Simulation summary

Compound; Symmetry; Case; Functional; Remark; Result
monoclinic C26H12Cl4GaSe14; P2_1/m; -; HSE06+D3(BJ); doubtful: the average over energy may be far from the value at the Fermi level itself, and can even change the other way; electronic density of states near the Fermi level (within about 0.4 eV) 0.043 states/eV per atom
cubic GaHf4S8; F-43m; using the Ti4GaS8 cell parameters; r2SCAN; -; "electronic density of states near the Fermi level (within about 0.4 eV) 0.329 states/eV per atom; isotropic shear modulus μ (Hill approximation) 36.85 GPa; VRH Young's modulus 99.64 GPa; stiffness matrix element C11 158.0 GPa; stiffness matrix element C12 89.25 GPa; stiffness matrix element C44 38.58 GPa"
GaB5N3P3; Cm; -; TM; -; electronic density of states near the Fermi level (within about 0.4 eV) 0.140 states/eV per atom
orthorhombic InCuAg2S4; Ama2; -; PBEsol; -; "electronic density of states near the Fermi level (within about 0.4 eV) 0.612 states/eV per atom; energy relative to the I-4 ordering 11.86 meV per atom"
monoclinic Mn5B2; C2/c; +2% uniaxial deformation along [010]; HSE06; doubtful: the result may owe much to the strain of another method's geometry; "electronic density of states near the Fermi level (within about 0.4 eV) 0.311 states/eV per atom; spin polarisation of the electronic states near the Fermi level -18.87 %; largest atomic spin magnetic moment 3.173 μB"
orthorhombic PdNiY2As2; Pmc2_1; -0.8% uniaxial deformation along [010]; HSE06; -; electronic density of states near the Fermi level (within about 0.4 eV) 0.251 states/eV per atom
trigonal RhNiF6; P-31c; -; PBEsol; -; "electronic density of states near the Fermi level (within about 0.4 eV) 0.752 states/eV per atom; spin polarisation of the electronic states near the Fermi level -42.55 %; largest atomic spin magnetic moment 1.714 μB"
tetragonal Pb4Pt4PdNi3; I4mm; +3% (100) biaxial strain; PBEsol; -; "electronic density of states near the Fermi level (within about 0.4 eV) 0.767 states/eV per atom; energy relative to the unstrained structure 5.937 meV per atom; mean in-plane stress (negative in compression) 1.703 GPa"